With DFT-PBEsol, we obtain for a (100)-oriented film of Mg-Pb compound MgPb (≈11-Å-thick layer, indices in the ordered crystal's lattice basis) a work function φ of 3.8 eV.

With DFT-r2SCAN, we obtain for Zn substituting for Sc in a sheet of BiScSTe2 (25% Zn) a thickness d from the bottommost to the topmost atom of 6.947 Å, an average bond length at the dopant site (6 nearest neighbors) of 3.231 Å and an areal strain based on area per atom of 0.000 %.

With DFT-PBEsol, we obtain for orthorhombic Ru-Co-Al compound Ru2CoAl3 in Cmmm, orthorhombic a lattice parameter a of 4.132 Å, a unit cell dimension b of 12.38 Å and a unit cell dimension c of 2.961 Å.

With DFT-HSE06, we obtain for a V_Ti[0] center in orthorhombic ordered Hf0.25Zr0.25Ti0.5O2 in C222, orthorhombic (36-site supercell) a calculated E_LUMO − E_HOMO of 2.609 eV, a net μ_spin per cell of 2 Bohr magnetons and a maximum site-projected spin moment of 0.571 Bohr magnetons.

Calculations on marcasite-type RuAs2 with DFT-r2SCAN yield a calculated lowest direct bandgap of 0.948 eV.

With revTPSS, we obtain for tetragonal nickel thallium selenide Ni2TlSe2 in I4/mmm, tetragonal a N(E) within ~0.4 eV of EF of 0.983 states/eV per atom.

Calculations on a (001)-oriented film of Co-Ru compound CoRu (thickness t ≈ 12 Å) with DFT-r2SCAN (remark: doubtful) yield a work function φ of 5.0 eV.

Calculations on a V_F[0] center in perovskite KNiF3 (40-site supercell) with r2SCAN+rVV10 yield a net μ_spin per cell of 1 Bohr magnetons and a maximum site-projected spin moment of 1.674 Bohr magnetons.

With PW91, we obtain for a Co_Ni center in tetragonal scandium nickel silicide ScNi2Si2 in I4/mmm, tetragonal (10% Co doping) a N(E) within ~0.4 eV of EF of 0.660 states/eV per atom, a spin polarisation of the electronic states near the Fermi level of -2.36 %, a net μ_spin per cell of 0.973 Bohr magnetons and a maximum site-projected spin moment of 0.387 Bohr magnetons.

Calculations on a 2D form of monoclinic titanium tin sulfide TiSnS4 in C2/m, monoclinic (3-layer) with DFT (LDA) yield a work function φ of 6.5 eV.

Calculations on a 2D form of rhombohedral BiSbTe3 in R3m, rhombohedral (3-layer) with HSE06+D3(BJ) (remark: doubtful) yield an electron affinity of 4.5 eV.

Calculations on a S_N center in tetragonal silver strontium nitride AgSrN in P4_2/mmc, tetragonal (1 out of 8) with DFT (LDA) yield a calculated E_LUMO − E_HOMO of 0.000 eV.